Computed values

Compound & Space group & Theory & Remark & Energy of mixing ΔE_mix (reference states: LiMnVO₄ and LiFeVO₄, both in space group Cmcm) [meV per atom] \\
\hline
V₂FeMnLi₂O₈ & C2/m & DFT (LDA) & doubtful: it includes the strain energy of another functional's geometry & 7.620 \\